Computed values

Q: What does transition-state theory on optB88-vdW//r2SCAN+rVV10 give for the reaction Ru(cymene)(chd·H)* + H2 → RuH(cymene)(chd·H)* + H* (with that H on an atom that held the fragment) on a-HfO2:OH (6.7 per nm²) with O-Ru(cymene)(chd·H)* from the O-H* + Ru(cymene)(chd) step (1.19 nm² cell, gas at 10 Pa) (remark: not checked against measurements; a by-product's leaving isn't counted; a lower path may exist; a product has no bond to the surface, and might desorb; one patch of a glass that a learned potential made; other bonds change too; with estimated vibrations)?
A: The log₁₀ of the net reaction rate per surface site (s⁻¹) at 150 °C, side reactions ignored is -13.1, the log₁₀ of the net reaction rate per surface site (s⁻¹) at 250 °C, side reactions ignored is -9.8, the log₁₀ of the net reaction rate per surface site (s⁻¹) at 350 °C, side reactions ignored is -7.6 and the log₁₀ of the net reaction rate per surface site (s⁻¹) at 450 °C, side reactions ignored is -7.1.